Within r²SCAN, CdB2PbO6 (R-3) (+2.4% biaxial strain in the (10-10) plane, other dimensions held) (remark: without LO-TO splitting) is found to have a maximum zone-center phonon frequency (no LO-TO splitting) of 1193 cm-1.
InAl$_{2}$N$_{3}$ (P3m1) (+1.5% biaxial strain in the (10-10) plane) was studied in GGA-PBEsol (remark: without LO-TO splitting), where its maximum zone-center phonon frequency (no LO-TO splitting) equals 795 cm-1.
V5Al (Cmmm) (at 15 GPa) was studied in r²SCAN (remark: without LO-TO splitting), where its maximum zone-center phonon frequency (no LO-TO splitting) equals 437 cm-1.
Within GGA-PBEsol, La2AuAg3 (Pmm2) (at 4 GPa) (remark: without LO-TO splitting) is found to have a maximum zone-center phonon frequency (no LO-TO splitting) of 175 cm-1.
Within HSE, LiAg$_{2}$SbS$_{4}$ (I$\bar{4}$) (-0.5% uniaxial strain along [110]) (remark: without LO-TO splitting) is found to have a maximum zone-center phonon frequency (no LO-TO splitting) of 368 cm-1.
Within SevenNet-l3i5 (machine-learned potential), BaPdGe$_{3}$ (I4mm) (-2% uniaxial strain along [110]) (remark: without LO-TO splitting) is found to have a maximum zone-center phonon frequency (no LO-TO splitting) of 181 cm-1.
Within r²SCAN, Zr$_{2}$Ir$_{3}$In$_{2}$ (R$\bar{3}$m) (remark: without LO-TO splitting) is found to have a maximum zone-center phonon frequency (no LO-TO splitting) of 208 cm-1.
Within vdW-DF3-opt1, Ca$_{2}$ZnGa (Fm$\bar{3}$m) (remark: without LO-TO splitting) is found to have a maximum zone-center phonon frequency (no LO-TO splitting) of 195 cm-1.
CaGeBr$_{4}$ (C2/m) was studied in vdW-DF2 (remark: without LO-TO splitting), where its maximum zone-center phonon frequency (no LO-TO splitting) equals 209 cm-1.
Within GGA-PBEsol, Tl$_{2}$SnPbS$_{3}$ (Cm) (remark: without LO-TO splitting) is found to have a maximum zone-center phonon frequency (no LO-TO splitting) of 250 cm-1.
SrNiZn$_{2}$ (R3m) (on the lattice of SrNiCu2) was studied in PET-OMat-S (machine-learned potential) (remark: without LO-TO splitting), where its maximum zone-center phonon frequency (no LO-TO splitting) equals 254 cm-1.
Cd$_{3}$PbTe$_{4}$ (Pmm2) (on the lattice of Cd3HgTe4) was studied in HSE (remark: without LO-TO splitting), where its maximum zone-center phonon frequency (no LO-TO splitting) equals 165 cm-1.
Within BLYP, NaScCdH6 (sodium scandium cadmium hydride) (P-6) (remark: without LO-TO splitting) is found to have a maximum zone-center phonon frequency (no LO-TO splitting) of 1360 cm-1.
Within MACE-MPA-0 (machine-learned potential), SrLiCu$_{2}$ (R$\bar{3}$m) (remark: without LO-TO splitting) is found to have a maximum zone-center phonon frequency (no LO-TO splitting) of 385 cm-1.
Zr3TiS8 (R-3m) was studied in rVV10 (remark: without LO-TO splitting), where its maximum zone-center phonon frequency (no LO-TO splitting) equals 322 cm-1.
ZnC$_{4}$H$_{4}$Se$_{4}$ (C2) was studied in GGA-PBEsol (remark: without LO-TO splitting), where its maximum zone-center phonon frequency (no LO-TO splitting) equals 2941 cm-1.